DFT results

According to HSE06 on r2SCAN geometries, an O atom (bonded to 2 In, 1 Ga and 1 Zn at 1.87 to 2.37 Å) in InGaZnO4 (amorphous) (quenched sample no. 4, free of defects) (remark: such values missed their lab check; a learned potential made the glass) has a quadrupole coupling C_Q of ¹⁷O of 2.54 MHz.